crystal	symmetry	case	theory	remark	result
HZO (HfZrO4)	Pc	Si–C complex (Si_Hf–C_O), polar orthorhombic phase, Hf and Zr in alternate (001) planes, charge -2, at a 4-fold site of O, C1 symmetry, local vibrational mode: the 3rd highest of 3	DFT (r2SCAN)	its lab check passed, but had no case like this; the structure may be metastable in r2SCAN; may lie within the host's longitudinal optical band	isotope shift of the harmonic wavenumber (³⁰Si in place of ²⁸Si at the defect's Si) -4.9 cm-1; isotope shift of the harmonic wavenumber (¹³C in place of ¹²C at the defect's C) -3.7 cm-1
zincblende gallium arsenide	F-43m	Te–N complex (Te_As–N_As), charge +1, Cs symmetry, local vibrational mode: the highest of 3, mainly a stretch of Ga-N	DFT (r2SCAN)	-	isotope shift of the harmonic wavenumber (¹⁵N in place of ¹⁴N at the defect's N) -15.3 cm-1
4H-silicon carbide	P63mc	Si–Ga complex (Si_C–Ga_Si), 4H polytype, charge 0, Cs symmetry, local vibrational mode: the 2nd highest of 2, in a phonon gap	DFT (r2SCAN)	its lab check passed, but had no case like this	isotope shift of the harmonic wavenumber (³⁰Si in place of ²⁸Si at the defect's Si) -9.5 cm-1; isotope shift of the harmonic wavenumber (³⁰Si in place of ²⁸Si at a Si 2.15 Å from the defect's Si) -5.8 cm-1
B4 zinc oxide	-	Li–Mg complex (Li_i–Mg_Zn), charge +1, Cs symmetry, local vibrational mode: the 3rd highest of 5, in a phonon gap	DFT (r2SCAN)	its lab check passed, but had no case like this	isotope shift of the harmonic wavenumber (²⁶Mg in place of ²⁴Mg at the defect's Mg) -5.0 cm-1
cubic BAs	F-43m	C on As's site next to interstitial H, charge -1, C3v symmetry, local vibrational mode: the 3rd highest of 7 found about its light atoms, 2-fold degenerate	DFT (r2SCAN)	further local modes may be missing	isotope shift of the harmonic wavenumber (¹³C in place of ¹²C at the defect's C) -20.4 cm-1
baddeleyite (zirconium dioxide)	-	vacancy–Si complex (Va_O–Si_Zr), charge +2, at a 4-fold site of O and a 3-fold site of O, C1 symmetry, local vibrational mode: the 2nd highest of 2	DFT (r2SCAN)	its lab check passed, but had no case like this; may lie within the host's longitudinal optical band	isotope shift of the harmonic wavenumber (³⁰Si in place of ²⁸Si at the defect's Si) -8.5 cm-1; isotope shift of the harmonic wavenumber (¹⁸O in place of ¹⁶O at an O 1.67 Å from the defect's Si) -14.7 cm-1
cubic indium phosphide	F-43m	Se–C complex (Se_P–C_P), charge 0, Cs symmetry, local vibrational mode: the 3rd highest of 3, mainly a stretch of In-C	DFT (r2SCAN)	-	isotope shift of the harmonic wavenumber (¹³C in place of ¹²C at the defect's C) -19.1 cm-1
3C-gallium phosphide	-	H–vacancy complex (H_i–Va_P), charge -1, Cs symmetry, local vibrational mode: the highest of 3, mainly a stretch of Ga-H	DFT (r2SCAN)	rough, as the stretch pulls hard on its neighbours	isotope shift of the harmonic wavenumber (D in place of the defect's H) -454.8 cm-1; harmonic H/D wavenumber ratio (D in place of the defect's H) 1.403
wurtzite GaN	P63mc	B on Ga's site next to interstitial Be, charge 0, C1 but nearly Cs symmetry, local vibrational mode: the 12th highest of 13, in a phonon gap	DFT (r2SCAN)	its lab check passed, but had no case like this	isotope shift of the harmonic wavenumber (¹⁰B in place of ¹¹B at the defect's B) 0.9 cm-1; isotope shift of the harmonic wavenumber (¹⁵N in place of ¹⁴N at an N 1.43 Å from the defect's B) -4.7 cm-1
hafnon (hafnium silicate)	-	Si–Si complex (Si_Hf–Si_Hf), charge +3, C1 symmetry, local vibrational mode: the 4th highest of 4 found about its light atoms, in a phonon gap	DFT (r2SCAN)	its lab check passed, but had no case like this; further local modes may be missing; may lie within the host's longitudinal optical band	isotope shift of the harmonic wavenumber (³⁰Si in place of ²⁸Si at both of the defect's Si) -5.3 cm-1
c-boron nitride	-	H–vacancy complex (H_i–Va_N), charge 0, C3v symmetry, local vibrational mode: the only one, mainly a stretch of B-H	DFT (r2SCAN)	-	isotope shift of the harmonic wavenumber (D in place of the defect's H) -863.6 cm-1; harmonic H/D wavenumber ratio (D in place of the defect's H) 1.364; isotope shift of the harmonic wavenumber (¹⁰B in place of ¹¹B at a B 1.10 Å from the defect's H) 11.0 cm-1
hexagonal La2O3	P-3m1	Al on La's site next to Si on La's site, charge -1, C1 symmetry, local vibrational mode: the highest of 7, mainly a stretch of O-Al	DFT (r2SCAN)	its lab check passed, but had no case like this; the structure may be metastable in r2SCAN	isotope shift of the harmonic wavenumber (³⁰Si in place of ²⁸Si at the defect's Si) -0.9 cm-1; isotope shift of the harmonic wavenumber (¹⁸O in place of ¹⁶O at an O 1.77 Å from the defect's Al) -11.8 cm-1
CuAu-I ordered InGaAs2	P-4m2	Be on Ga's site next to interstitial H, In and Ga in alternate (001) planes (the real alloy is mostly random), charge 0, Cs symmetry, local vibrational mode: the 2nd highest of 6	DFT (r2SCAN)	the cell may be too small	isotope shift of the harmonic wavenumber (D in place of the defect's H) -2.3 cm-1; harmonic H/D wavenumber ratio (D in place of the defect's H) 1.004
zircon (ZrSiO4)	-	H–vacancy complex (H_i–Va_Zr), charge -3, C1 symmetry, local vibrational mode: the only one, mainly a stretch of O-H	DFT (r2SCAN)	-	isotope shift of the harmonic wavenumber (D in place of the defect's H) -968.0 cm-1; harmonic H/D wavenumber ratio (D in place of the defect's H) 1.372; isotope shift of the harmonic wavenumber (¹⁸O in place of ¹⁶O at an O 0.97 Å from the defect's H) -12.0 cm-1
zincblende GeSi	F-43m	vacancy–C complex (Va_Si–C_Si), an ordered alloy, charge +1, Cs symmetry, local vibrational mode: the 3rd highest of 3	DFT (r2SCAN)	the cell may be too small; may depend on the cell's size and k-points	isotope shift of the harmonic wavenumber (¹³C in place of ¹²C at the defect's C) -17.2 cm-1